HSE06-D3//r2SCAN+rVV10 predicts that an atom of nitrogen adsorbed on SH- and H-functionalized Ge(100)-2×1 (one of each on every dimer, SH groups aligned on the same side of the row) (coverage 0.78 per nm², reacted: NH2 (with H2 from the surface, on Ge)) (remark: not checked against measurements; other products may be lower) has an adsorption energy of the reacted state relative to the gas-phase molecule (negative if exothermic) of -4.43 eV.